Formula; Symmetry; System; Method; Remark; Defect formation energy [eV]
YMnVSi2; I-4m2; neutral Mn-on-V antisite, 25-atom cell, from the pure elements; DFT (PBEsol); doubtful; -0.20
Ta4FeP; No. 124; neutral vacancy on the Fe sublattice, 24-atom cell, chemical potentials of the pure elements; DFT (PBEsol); -; 2.78
Bi2OS2; No. 36; neutral vacancy on the S sublattice (3-fold site), 30-atom cell, chemical potentials of the pure elements; DFT (PBEsol); -; 1.81
Nb6NiCu; No. 139; neutral vacancy on the Cu sublattice, 32-atom cell, chemical potentials of the pure elements; hybrid DFT (HSE06); doubtful: it includes the strain energy of another functional's geometry; 1.60